Simulation summary

compound & space group & system & method & result \\
\hline
wolfram & Im-3m & ordered alloy with S on 1 of 16 W sites, W15S (P4mm), uncharged cell & RPBE & average lattice parameter a referred to the host unit cell 3.194 Å; mean b lattice parameter, host cell 3.192 Å; average c-axis length normalized to the host unit cell 3.192 Å \\
elemental ruthenium & P63/mmc & ordered alloy with Ir on 1 of 16 Ru sites, Ru15Ir (P-6m2), uncharged cell & RPBE & average lattice parameter a referred to the host unit cell 2.736 Å; average c-axis length normalized to the host unit cell 4.318 Å \\
Cu & Fm-3m & ordered alloy with Te on 1 of 16 Cu sites, neutral Cu15Te cell of symmetry Im-3m & RPBE & average lattice parameter a referred to the host unit cell 3.757 Å \\